Calculated properties

When ErGa₄Ni (space group Cmcm) is calculated with GGA-PBE, the volume per atom is 17.1 Å³ per atom. We ran PET-OMAD-S+D3(BJ) (machine-learned potential) on AgAlF₅K (space group Pmmm) and found that its volume per atom is 14.4 Å³ per atom.